Relaxed structures from a DFT study of the etch step *TiF + HCl(g) → *TiF-Cl + H (on 1 O) (HCl splitting its H-Cl bond) on fluorinated anatase TiO2(001), with 4.7 terminal F per nm²

They can include metastable forms and reference structures, such as a clean host or a free molecule. Learned potentials proposed many of the starting structures, and made any amorphous part.

A slab (ClF12HO66Ti36), relaxed in r2SCAN+rVV10 with the first 57 atoms held:
116
Lattice="11.3252 0 0 0 11.3252 0 0 0 25" pbc="T T F"
F 3.768 4.335 6.008
F 7.544 4.325 6
F 11.319 4.337 6.009
F 3.769 6.906 6.008
F 7.546 6.896 6.016
F 11.319 6.907 6.008
O 3.77 1.609 6.82
O 7.545 1.607 6.821
O 11.318 1.609 6.819
O 3.769 9.633 6.819
O 7.543 9.63 6.817
O 11.321 9.633 6.818
Ti 3.769 3.296 7.407
Ti 7.544 3.295 7.405
Ti 11.319 3.296 7.407
Ti 3.769 7.946 7.407
Ti 7.545 7.944 7.408
Ti 11.32 7.946 7.406
Ti 3.769 11.283 7.59
Ti 7.544 11.28 7.59
Ti 11.319 11.283 7.589
O 1.882 3.5 7.858
O 5.658 3.503 7.857
O 9.432 3.503 7.857
O 1.882 7.74 7.858
O 5.657 7.74 7.858
O 9.433 7.743 7.859
O 1.882 11.284 7.949
O 5.657 11.283 7.949
O 9.432 11.28 7.949
O 3.77 3.715 9.383
O 7.545 3.715 9.383
O 11.32 3.714 9.383
O 3.77 7.529 9.384
O 7.545 7.529 9.384
O 11.32 7.528 9.384
O 3.769 11.283 9.504
O 7.545 11.282 9.504
O 11.319 11.285 9.504
Ti 1.884 3.74 9.813
Ti 5.659 3.74 9.813
Ti 9.433 3.74 9.813
Ti 1.882 7.504 9.814
Ti 5.657 7.505 9.814
Ti 9.433 7.505 9.813
Ti 1.882 11.285 9.899
Ti 5.657 11.286 9.899
Ti 9.432 11.286 9.899
O 1.883 5.622 10.229
O 5.657 5.622 10.229
O 9.433 5.622 10.229
O 1.882 1.847 10.27
O 5.657 1.847 10.27
O 9.431 1.847 10.27
O 1.881 9.396 10.271
O 5.657 9.396 10.271
O 9.433 9.396 10.272
O 1.887 3.737 11.81
O 5.657 3.741 11.803
O 9.426 3.738 11.809
O 1.869 7.506 11.846
O 5.657 7.499 11.847
O 9.445 7.506 11.846
O 1.938 11.288 11.85
O 9.375 11.288 11.85
O 5.657 11.289 11.858
Ti 1.885 1.871 12.197
Ti 5.656 1.868 12.197
Ti 9.428 1.87 12.197
Ti 1.862 5.63 12.279
Ti 5.66 5.62 12.269
Ti 9.457 5.629 12.278
Ti 1.918 9.379 12.268
Ti 5.657 9.369 12.272
Ti 9.397 9.378 12.268
O 11.319 1.805 12.585
O 3.773 1.881 12.597
O 7.54 1.881 12.597
O 11.319 5.54 12.664
O 3.767 5.588 12.696
O 7.545 5.588 12.696
O 3.782 9.416 12.699
O 7.532 9.416 12.699
O 11.319 9.529 12.651
O 1.882 1.83 14.154
O 9.432 1.829 14.154
O 5.656 1.86 14.158
O 5.657 5.397 14.221
O 1.88 5.469 14.237
O 9.433 5.469 14.236
O 1.905 9.505 14.241
O 9.408 9.504 14.242
O 5.657 9.55 14.252
Ti 11.319 1.768 14.482
Ti 3.768 1.853 14.501
Ti 7.545 1.853 14.501
F 11.319 7.599 14.511
Ti 11.319 9.566 14.562
Ti 3.764 5.201 14.664
Ti 7.549 5.201 14.664
Ti 11.319 5.315 14.723
Ti 3.778 9.805 14.699
Ti 7.535 9.805 14.699
O 11.32 0.015 15.077
O 11.319 3.561 15.071
O 3.77 0.175 15.239
O 7.541 0.176 15.239
O 3.75 3.513 15.26
O 7.564 3.513 15.259
F 3.787 6.261 16.054
F 7.526 6.26 16.055
F 3.764 8.847 16.161
F 7.548 8.846 16.16
F 11.32 5.965 16.43
H 0 7.562 16.796
Cl 0.005 8.87 17.057
